[GGA-PBEsol] half-Heusler ScPdSb (F4̄3m, #216), (001) in-plane biaxial strain of +1%: volume = 21 Å³/atom
[TPSS] Mg₂Zn₂STe₂Se (Pm, #6): volume = 27 Å³/atom
[r²SCAN] BeHgS₂ (P4̄m2, #115), uniaxial [001] strain of -0.75%: theoretical smallest direct gap = 1.514 eV
[LDA] Li₂ZrCl₆ (R3̄, #148): theoretical band gap = 3.5 eV
[HISS+SOC] LaNiBi (F4̄3m, #216), [001]–[110] shear strain: +2.4%: lowest optical phonon at the zone centre (negative if imaginary) = 105.5 cm⁻¹
[rVV10] ScSbSe₃ (P2₁/m, #11): hole mass (harmonic mean over directions) = 0.545 m_e, shear modulus (Hill average) = 15.46 GPa, Young's modulus (Hill average) = 40.34 GPa, Poisson's ratio (Hill average) = 0.305
[r²SCAN] Al₃P₂As (C222, #21) (remark: without LO-TO splitting): highest zone-center phonon frequency = 446 cm-1
[GGA-PBEsol] Ta₂HfNbC₂ (P1̄, #2): formation energy = -0.6 eV/atom
[rVV10] Ti₂PdTe₃Se₃ (R3, #146): shear modulus (Hill average) = 13.52 GPa, Young's modulus (Hill average) = 35.68 GPa, elastic constant C11 = 72.44 GPa, elastic constant C12 = 27.74 GPa, elastic constant C13 = 19.31 GPa, elastic constant C33 = 37.61 GPa
[HSE06] AgBSe₂ (Cc, #9), at p = 2 GPa: volume = 22 Å³/atom
[GGA-PBEsol] Lu₂Sn₂O₇ (Fd3̄m, #227) (remark: without LO-TO splitting): highest zone-center phonon frequency = 734 cm-1
[r²SCAN] In2Al2PAs3 (P3m1), +2.4% biaxial strain in the (10-10) plane: lowest optical phonon at the zone centre (negative if imaginary) = 44.13 cm⁻¹